Gd2MgO4 [Fd-3m] by r²SCAN => computed least direct gap 3.73 eV
ordered Sr0.6Ca0.4O [C2/m, no. 12] by r²SCAN => formation energy -3.04 eV per atom
VPS3 [C2/m] by r2SCAN+rVV10 => shear modulus 23 GPa, Young's modulus 57 GPa
Fe3Ni3Sb4 [Cm] by r2SCAN+rVV10 (remark: the magnetic order is undecided) => largest atomic moment 2.85 μB, magnetisation 0.57 T, size of the spin polarisation at Fermi level 24 %, lead of parallel spins over the best other order 0.0 meV per magnetic atom
BaMgVF6 [P2_1/c, no. 14] by r2SCAN+U => magnetic moment 0.00 μB per atom
ordered Cs0.5Rb0.5Sc3In3NO2F20 [P-1, no. 2] by r²SCAN => volume 15.5 Å³ per atom
Mg2Fe2Tc2O9 [P-3c1] by r²SCAN => formation energy -2.02 eV per atom
KNaBa2CrRu2TaO12 [Cmme, no. 67] by r²SCAN (remark: the magnetic order is undecided) => largest atomic moment 2.10 μB, magnetisation 0.14 T, lead of parallel spins over the best other order -258 meV per magnetic atom
LuReN3 [Pnma, no. 62], compare: mixture by RPBE against the same mixture relaxed again => energy in RPBE above the mixture of its competing phases 153 meV per atom
NaMnC [P4/nmm] by r²SCAN => density 3.81 g/cm³, energy above competing phases 221 meV/atom, cohesive energy 3.79 eV/atom, states at Fermi level 0.08 per eV per atom
CaTi4O8 [P-1, no. 2] by r2SCAN+DMFT at 600 K => share of one kind of magnetic ion in the states at the poorer edge of the gap by DMFT 56 %
ZnBeBPN4 [I-4, no. 82] by r²SCAN => magnetic moment 0.00 μB per atom
SrCa2LaMnFeNb2O12 [Cc, no. 9] by r2SCANh => formation energy -2.99 eV per atom
Y2Mn3P4 [R-3m, no. 166] by r2SCAN+rVV10 => density 4.51 g/cm³, energy above competing phases 117 meV/atom, cohesive energy 4.74 eV/atom, states at Fermi level 0.07 per eV per atom
Fe13Si2 (011) [P-1, no. 2] by r²SCAN => work function 4.01 eV
MgMnScO4 [Imma] by r2SCAN+U => density 3.91 g/cm³, energy above competing phases 66 meV/atom
NiMn2TeO6 [R3, no. 146] by r2SCAN+U => volume 11.3 Å³ per atom
Bi2O(SO4) [C2/m, no. 12] by r2SCAN+rVV10 => density 6.74 g/cm³, energy above competing phases 298 meV/atom, cohesive energy 3.99 eV/atom
FeReF7 [C2/m] by r2SCAN+U+rVV10 => computed least direct gap 1.73 eV
GaTi2SiN5 [I4_1/amd, no. 141] by r²SCAN => formation energy -1.25 eV per atom
KAl23O34 [Amm2, no. 38] by HSE06 => computed band gap 3.19 eV
FeNb2O7 [P-1, no. 2] by r2SCAN+U+rVV10 => computed band gap 2.40 eV
In2MoO3 [P-1, no. 2] by r²SCAN (remark: the magnetic order is undecided) => magnetic moment 0.03 μB per atom
Co3ZnGa3 [Pmma] by r²SCAN => magnetic moment 0.00 μB per atom
ordered Rb0.5Li0.5NO3 (110) [I-42d, no. 122] by r²SCAN => surface energy 0.19 J/m²
MgMn3Al2Ge2 [P-4m2] by r²SCAN => formation energy -0.11 eV per atom
WNiBe (201) [Pnma, no. 62], spin-unpolarized by r²SCAN => surface energy 3.49 J/m²
Ag3AuTe2 [I4_132, no. 214] by r2SCAN+rVV10 => magnetic moment 0.00 μB per atom
Cs7(CN)I6 [R3, no. 146] by r²SCAN => volume 44.5 Å³ per atom
Nb2OTe2 [P2_1/m, no. 11] by r2SCAN+rVV10 => density 6.73 g/cm³, energy above competing phases 40 meV/atom, cohesive energy 5.49 eV/atom, states at Fermi level 0.22 per eV per atom
Hf2Zr2Mn3 [P6/mmm, no. 191] by r²SCAN => density 8.94 g/cm³, energy above competing phases 67 meV/atom, cohesive energy 4.89 eV/atom, states at Fermi level 0.90 per eV per atom
ordered Sc0.25Al0.75N [Cm, no. 8] by G₀W₀@r2SCAN => computed least direct gap by G0W0 with spin-orbit coupling 5.57 eV, computed excess of the least direct gap over the band gap by G0W0 with spin-orbit coupling 0.14 eV